Computed values

[rev-vdW-DF2//r2SCAN+rVV10] bare Ru(0001), MoCl5 adsorbed on a full inhibitor layer of butylphosphonic acid (bound by BuPO3H2 → PC4H10O3* + ½ H2; 5.7 per nm²), less one molecule per cell,, 1.57 nm² cell (remark: not checked against measurements; the adsorbed precursor is ionized, so this holds only at about one per cell; the reference layer relaxed to a lower form): energy of molecular adsorption, with negative values meaning bound = -1.56 eV
[CCSD(T)//ωB97X-D3(BJ)] gas-phase dissociation Zn(vinyl)2 → Zn(vinyl) + C2H3 (remark: not checked against measurements): BDE at 0 K = 3.63 eV
[rev-vdW-DF2//r2SCAN+rVV10] amorphous Si₃N₄ with 4.3 NH₂ and 4.3 NH per 100 Å² of surface, bis(cyclopentadienyl)dihydridomolybdenum adsorbed, 1.16 nm² supercell (remark: not checked against measurements; one patch of a glass that a learned potential made; the slab has a lower form): energy of molecular adsorption, with negative values meaning bound = -0.76 eV
[r2SCAN meta-GGA] polar Pca2₁ phase of Hf₀.₅Zr₀.₅O₂ with 12.5 cat.% In and compensating vacancies on 3.12% of O sites, no applied stress, Hf₁₄Zr₁₄In₄O₆₂ quasirandom supercell (one configuration), homogeneous reversal via polar-spacer layer interchange (remark: not checked against measurements): ferroelectric switching barrier = 41.8 meV per formula unit, energy of the switched state referenced to the as-built state, dopants staying on the same sites = 29.9 meV per formula unit, Psp (half the switching charge along c) = 40.4 μC cm⁻²
[rev-vdW-DF2] substitutional defect Ag_Pt in an unsupported 1T-PtSe₂ sheet one monolayer thick: stable defect charge q (EF = midgap) = 0.00 e
[r2SCAN with HSE06 band edges] rutile titanium dioxide (#136), Crᵢ center (remark: a lower state may be missing; a further charge may be stable): most positive thermodynamically stable charge state = 6 e, lowest value of q among the stable charge states = 1 e
[LAK on r2SCAN geometries] amorphous In-Ga-Zn oxide (In:Ga:Zn = 1:1:2), Zn atom (bonded to 4 O; 3.47 Å from the defect) at an O vacancy holding one H (charge +1; as H on metal; the missing O was bonded to 2 In and 2 Zn; nearest metals In at 1.9 Å, Zn at 2.5 Å, In at 2.6 Å, Zn at 3.0 Å and Zn at 3.4 Å) (remark: such values missed their lab check; a learned potential made the glass): nuclear quadrupole coupling constant C_Q of ⁶⁷Zn = 28.8 MHz
[r2SCAN molecular dynamics] α-quartz SiO2(0001) with 9.7 F per nm², recoil ejection of O from the surface, kick along the outward normal to the O atom, which has 2 O-Si bonds to the surface and lies 1.87 Å below the highest atom, 1.44 nm² cell at 0 K (remark: not checked against measurements): recoil energy threshold = 12.3 eV, ratio of the recoil energy threshold to the removal energy with atoms held fixed = 1.29
[optB88-vdW//rev-vdW-DF2] C₂H₄(ads) → 2 CH₂(ads) on RuAl(100) with Al termination (remark: not checked against measurements): energy change of the surface reaction, each species adsorbed on its own = 0.66 eV
[r2SCAN on r2SCAN+rVV10 geometries] adsorbate-free Cu(111), intact adsorbed SiH3Me, coverage 1.14 × 10¹⁴ cm⁻²: Φ_(surface+adsorbate) = 4.29 eV
[r2SCAN+rVV10] AlN with 33.3% cation-site Gd doping in the layered-hexagonal (h-BN-type) phase, layers held planar, on a wurtzite-phase (0001) template at 0% epitaxial strain, single quasirandom Al₃₂Gd₁₆N₄₈ supercell (remark: not checked against measurements): energy referenced to the wurtzite film = 375.9 meV per formula unit
[rev-vdW-DF2] gold atom replacing selenium in a free-standing 2H-MoSe₂ monolayer (remark: a lower bound, as the guest's own compounds aren't counted; not checked against measurements): formation energy of the neutral defect under Mo-rich conditions, with μ_Au referenced to fcc Au = 2.04 eV, formation energy of the neutral defect under Se-rich conditions, with μ_Au referenced to fcc Au = 2.96 eV
[DFT (PBEsol)] t-ZrO₂ (space group P42/nmc) with uncompensated vacancies on 3.12% of the O sublattice, in its most stable orientation for a coherent match to the (111) plane of the polar polymorph under +2% biaxial strain, Zr₃₂O₆₂ supercell (remark: not checked against measurements; the tetragonal cell is distorted, and is tetragonal only on average; the atoms moved further after the cell was relaxed, which leaves some stress): pseudocubic short-axis length = 5.098 angstrom, length of the middle pseudocubic axis = 5.099 angstrom, long-axis lattice parameter of the pseudocubic cell = 5.214 angstrom
[ωB97M-V//ωB97X-D3(BJ)] gaseous RuOF3, name: trifluorooxoruthenium (remark: a ground state's spin is unsure): Ru(4d) character of the attached electron's orbital at the anion's equilibrium geometry = 71 %, F(2p) character of the attached electron's orbital at the anion's equilibrium geometry = 20 %, O(2p) character of the attached electron's orbital at the anion's equilibrium geometry = 8 %, RMS radius of the excess-electron orbital in the relaxed anion = 1.3 angstrom
[HSE06 on r2SCAN geometries] a-InGaZnO₄ (low density, 5.24 g/cc), Zn atom (bonded to 4 O at 1.93 to 2.03 Å) (the lower in coupling of 2 such), melt-quench model no. 5, without defects (remark: such values missed their lab check; a learned potential made the glass): nuclear quadrupole coupling constant C_Q of ⁶⁷Zn = -20.7 MHz
[r2SCAN molecular dynamics] clean (111) surface of platinum, one impact of a neutral 6.8 eV Xe atom, incidence angle 45° from the surface normal, impact parameters 0.88 and 1.29 Å to two top-layer Pt atoms, slab at 0 K, at peak force on the projectile (remark: one trajectory, not a mean): force acting on the projectile = 12.9 eV/Å, projectile–Pt nearest-neighbor distance = 2.14 angstrom, depth of the projectile relative to the highest host atom (positive below, negative above) = -1.86 angstrom, kinetic energy of the projectile = 2.59 eV
[HSE06 hybrid DFT] bixbyite indium oxide (#206), Ni(In) center, In site type: 6 × O at mean 2.18 Å, spin polarization 0 μB at q = +1 and 1 μB at q = 0 (remark: a lower electronic state was found; the host also self-traps holes; such barriers missed their lab check, and real ones can be far lower): Eb,p (classical, CC diagram, q = 0 before capture) = 0.00 eV, Eb (Marcus), hole capture, q = 0 = 0.00 eV
[RPBE//rev-vdW-DF2] adsorbed HI on Si-terminated TaSi₂(101̄2) carrying 6.5 pre-adsorbed I per nm², surface cell area 1.53 nm² (remark: the same calculation in rev-vdW-DF2 missed its lab check on clean surfaces; the surface itself rearranges; an adsorbed state may be short-lived; the search may have missed a lower arrangement of the layer): adsorption energy, with more negative values meaning stronger binding = 0.07 eV, change in adsorbate binding energy from the clean surface (positive = weakened, negative = strengthened) = 0.03 eV
[r2SCAN+rVV10] H/Si(001)-(2×1), H-covered everywhere but the reaction site, reaction GeCl4(g) → GeCl3* + Cl* (dissociative adsorption) at the two atoms of one dimer (bare Ge and bare Ge), 2.36 nm² surface cell: d(Ge–Ge) at the TS (bond formed) = 3.40 angstrom, d(Cl–Ge) at the TS (bond formed) = 2.57 angstrom, d(Ge–Cl) at the TS (bond cleaved) = 2.24 angstrom, lower bound on the imaginary frequency of the transition state = 87 1/cm
[LAK on r2SCAN geometries] amorphous In-Ga-Zn oxide (In:Ga:Zn = 4:2:3), In atom (bonded to 5 O at 2.08 to 2.29 Å), defect-free, quenched sample 3 (remark: such values missed their lab check, which had only other elements; a learned potential made the glass): nuclear quadrupole interaction constant C_Q(¹¹⁵In) = -100 MHz
[B3LYP-D4/C-PCM] aqueous cleavage of the Si-O bond of SiH-O at a corner of the cage Si4O6, whose other corners bear H (a cluster model of hydrogen silsesquioxane) by OH⁻, 3 additional explicit water molecules, 1 M etchant, associative mechanism (remark: this method missed its lab check; rough, as its top isn't a saddle): free energy rise between the two structures that determine the ωB97M-V barrier (25 °C) = 38.8 kJ mol⁻¹
[RPBE on r2SCAN geometries] Ag atom occupying an Cu site in amorphous Cu₅₀Ta₅₀, averaged over sites (remark: not checked against measurements; a learned potential made the glass; only 2 sites gave a value; sites were chosen for an easy hop of the host's atom): binding energy to a neighboring Cu vacancy (positive = attractive) = 0.16 eV, migration barrier into a neighboring Cu vacancy = 0.40 eV
[one-shot HSE06 on r2SCAN+rVV10 orbitals and geometries] isolated slab with 8 metal-atom layers built from bulk P21/c ZrO₂ in the (1̄01) orientation, adsorbate density 3 NH₃/35 Å² on each face (remark: not checked against measurements; some molecules are loosely bound and turn easily; sensitive to the arrangement of H): ionisation energy minus that of the adsorbate-free film (taken from the bulk valence band edge, mean of both sides) = -2.05 eV
[r2SCAN on r2SCAN+rVV10 geometries] unsupported 6-cation-layer slab model of the rutile (P42/mnm) GeO₂ (101) surface, (2×1) cell, 2 H₂O(ads)/46 Å² on each side (remark: the same calculation in r2SCAN+rVV10 missed its lab check): surface energy per unit area (mean of both faces, relative to the crystal and free H2O at 0 K) = 0.57 J/m^2, integral adsorption energy per H₂O, starting from the uncovered film (negative for exothermic uptake) = -1.765 eV
[LAK] MgGa₂ (#55), r2SCAN-optimized geometry with lattice parameters c < a < b: ballistic-limit conductance per cross-sectional area, current crossing the (001) plane = 0.523 ×10¹⁵ S/m², ballistic-limit conductance per cross-sectional area, current crossing the (100) plane = 0.397 ×10¹⁵ S/m², ballistic-limit conductance per cross-sectional area, current crossing the (010) plane = 0.272 ×10¹⁵ S/m², ballistic-limit conductance per cross-sectional area, current crossing the (110) plane = 0.386 ×10¹⁵ S/m², ballistic-limit conductance per cross-sectional area, current crossing the (101) plane = 0.504 ×10¹⁵ S/m², ballistic-limit conductance per cross-sectional area, current crossing the (011) plane = 0.517 ×10¹⁵ S/m²
[scalar-relativistic Hartree-Fock] isolated neutral C–Al diatomic system, most stable electronic state found, E = 0 for the dissociated atoms (remark: not checked against measurements): interaction energy ΔE_int at 0.3 Å = 871.7 eV, interaction energy ΔE_int at 0.35 Å = 612.6 eV, interaction energy ΔE_int at 0.4 Å = 437.7 eV, interaction energy ΔE_int at 0.45 Å = 318.0 eV, interaction energy ΔE_int at 0.5 Å = 235.1 eV, interaction energy ΔE_int at 0.6 Å = 135.6 eV
[LC-ωPBE-D3(BJ)/SMD//B3LYP-D4] aqueous cleavage of the Si-Si bond of SiH3-SiH3 (a cluster model of silicon) by two HF, 1 M pre-complexed etchant, +3 explicit H2O, direct reaction, no adduct formed (remark: this method missed its lab check): free energy of the pre-reaction complex with respect to the isolated reactants at 25 °C = 27.0 kJ mol⁻¹, free-energy barrier from the separated reactants for Si–F bond formation and Si–Si bond cleavage with 5 hydrogen transfers at 25 °C = 132.3 kJ mol⁻¹, ΔGPC relative to isolated reactants (T = 25 °C) = -44.9 kJ mol⁻¹
[optB88-vdW//rev-vdW-DF2] adsorbed layer of OH on Al-terminated Al₃Ta(110), surface cell area 1.4 nm² (remark: not checked against measurements): E_f per adsorbate at 0.7 nm⁻² (average, referenced to H₂O(g) and H₂(g)) = -1.55 eV, E_f per adsorbate at 2.2 nm⁻² (average, referenced to H₂O(g) and H₂(g)) = -1.58 eV, E_f per adsorbate at 4.3 nm⁻² (average, referenced to H₂O(g) and H₂(g)) = -1.55 eV
[LDA on r2SCAN geometries] cadmium telluride (#216), 1/2[11̄0](111) slip, shuffle set, 3% tensile strain normal to the slip plane, including work against the constant normal stress (remark: not checked against measurements): γus (normal and lateral relaxation) = 463 mJ/m²
[ωB97M(2)//PBE0-D3(BJ)] gas-phase reaction BMeCl2 → BMeCl + Cl (remark: not checked against measurements): bond dissociation enthalpy at 298 K = 510.3 kJ mol⁻¹
[PBEsol + non-self-consistent spin-orbit coupling on rescaled r2SCAN geometries] tantalum (#229), freestanding (110) thin film (t = 3.04 nm), [001] transport, 13 ML slab, 300 K (remark: not checked against measurements; a lower magnetic state may have been missed): ballistic electrical conductance per unit width with a rigid -0.2 eV shift of the Fermi level = 73.7 G₀/nm, ballistic electrical conductance per unit width with a rigid -0.1 eV shift of the Fermi level = 70.9 G₀/nm, ballistic electrical conductance per unit width with a rigid +0.1 eV shift of the Fermi level = 62.6 G₀/nm, ballistic electrical conductance per unit width with a rigid +0.2 eV shift of the Fermi level = 59.3 G₀/nm
[ωB97M-V//ωB97X-D3(BJ)] dissociative attachment process e + SiH₃(NCO) → H⁻ + SiH₂(NCO) in the gas phase (remark: not checked against measurements): thermodynamic threshold (T = 0 K) = 3.17 eV